DFT results

DFT-HSE06 run on Mn6NiBi2 (space group P-62m), -3% biaxial strain in the (10-10) plane finished: average volume per atom = 19 Å3/atom
DFT-PBEsol run on MgLa₂Zn₃Al₄ intermetallic (space group P4̄m2) finished: stiffness matrix element C33 = 111.8 GPa, stiffness matrix element C44 = 62.63 GPa, Poisson's ratio (Hill) = 0.229, speed of sound (longitudinal, polycrystalline) = 5.231 km/s, S-wave velocity of the polycrystalline material = 3.102 km/s, elastic-constant Debye temperature TD = 375.1 K
DFT-PBEsol run on manganese iron cobalt germanide (MnFe₅CoGe) (space group P2/m), P2/m order with 32% unlike pairs finished: formation energy = 0.0 eV/atom
DFT (LDA) run on magnesium manganese arsenide (Mg₆MnAs₂) (space group P6̄2m), -0.75% uniaxial strain along [0001] finished: mean density of states in a window of roughly ±0.2 eV centred on EF = 0.663 states/eV per atom, spin polarization ratio near the Fermi energy = -49.11 %, largest local magnetic moment (spin contribution) = 3.231 μ_B